formula  space group  theory  result
NbO(AsO$_{4}$)  P4/n  an optimally tuned hybrid (PBE-based, with a spin-orbit correction)  computed lowest direct band gap minus fundamental band gap from the optimally tuned hybrid 0.22 eV
NdMnSi$_{2}$ (neodymium manganese silicide)  Cmcm  r2SCAN+rVV10  crystal density 5.79 g/cm³; E$_{compound}$ − E$_{competing}$ phases -10 meV atom⁻¹; N(E$_{F}$) 0.30 per eV per atom